Within r2SCAN, for the best-conducting or the mean polarisation, hexagonal AuSnSb [P6$_{3}$/mmc, no. 194] is found to have a lowest plasmon resonance energy (max-conductivity or avg. polarization) of 14.19 eV.

rhombohedral InTa$_{2}$S$_{4}$ [R-3m, no. 166] (wavelength: 633, thickness: 10) was studied in r2SCAN+rVV10, for the best-conducting or the mean polarisation, where its lowest plasmon resonance energy (max-conductivity or avg. polarization) equals 20.87 eV.

Within r2SCAN, for the best-conducting or the mean polarisation, trigonal Na$_{7}$Pd$_{3}$As$_{2}$ [P-3m1, no. 164] (remark: above a zero of ε1 at 3.14 eV that is too damped to count) is found to have a lowest plasmon resonance energy (max-conductivity or avg. polarization) of 5.40 eV.

Within r2SCAN+rVV10, for the best-conducting or the mean polarisation, HfTaPb5Te [P4/nmm] (wavelength: 633, thickness: 10) is found to have a lowest plasmon resonance energy (max-conductivity or avg. polarization) of 14.65 eV.

Within r2SCAN, for the best-conducting or the mean polarisation, rhombohedral ScTaC$_{2}$ [R-3m, no. 166] (remark: above a zero of ε1 at 0.64 eV that is too damped to count) is found to have a lowest plasmon resonance energy (max-conductivity or avg. polarization) of 17.61 eV.

tetragonal MgGaAl [I4$_{1}$/amd, no. 141] was studied in r2SCAN, for the best-conducting or the mean polarisation, where its lowest plasmon resonance energy (max-conductivity or avg. polarization) equals 14.23 eV.

Within r2SCAN, for the best-conducting or the mean polarisation, tetragonal MgAu$_{2}$Sn$_{2}$ [P-4m2, no. 115] is found to have a lowest plasmon resonance energy (max-conductivity or avg. polarization) of 8.26 eV.

Within r2SCAN+rVV10, for the best-conducting or the mean polarisation, tetragonal BaNb$_{4}$O$_{6}$ [P4/mmm, no. 123] is found to have a lowest plasmon resonance energy (max-conductivity or avg. polarization) of 13.46 eV.

Within r2SCAN, for the best-conducting or the mean polarisation, trigonal HfZrAsI$_{2}$ [P3m1, no. 156] (wavelength: 633, thickness: 10) is found to have a lowest plasmon resonance energy (max-conductivity or avg. polarization) of 18.59 eV.

orthorhombic Li$_{4}$Al$_{4}$Si$_{3}$ [Immm, no. 71] (wavelength: 300, thickness: 10) was studied in PBEsol, for the best-conducting or the mean polarisation, where its lowest plasmon resonance energy (max-conductivity or avg. polarization) equals 14.58 eV.

Sr3PdGa5 [P-62m] was studied in r2SCAN, for the best-conducting or the mean polarisation, where its lowest plasmon resonance energy (max-conductivity or avg. polarization) equals 11.16 eV.

Within r2SCAN, for the best-conducting or the mean polarisation, orthorhombic YBiTe$_{2}$ [Cmcm, no. 63] is found to have a lowest plasmon resonance energy (max-conductivity or avg. polarization) of 15.96 eV.

Within r2SCAN+rVV10, for the best-conducting or the mean polarisation, orthorhombic SrPtBi [Pnma, no. 62] is found to have a lowest plasmon resonance energy (max-conductivity or avg. polarization) of 12.09 eV.

triclinic Ba$_{2}$N$_{3}$ [P-1, no. 2] (wavelength: 633, thickness: 10) was studied in r2SCAN, for the best-conducting or the mean polarisation, where its lowest plasmon resonance energy (max-conductivity or avg. polarization) equals 3.29 eV.

tetragonal CsIr$_{2}$Bi$_{2}$ [I4/mmm, no. 139] (wavelength: 560, thickness: 10) was studied in r2SCAN, for the best-conducting or the mean polarisation, where its lowest plasmon resonance energy (max-conductivity or avg. polarization) equals 0.76 eV.

Within r2SCAN, for the best-conducting or the mean polarisation, rhombohedral Na$_{2}$Li$_{2}$Cu$_{4}$S$_{5}$ [R-3m, no. 166] is found to have a lowest plasmon resonance energy (max-conductivity or avg. polarization) of 1.84 eV.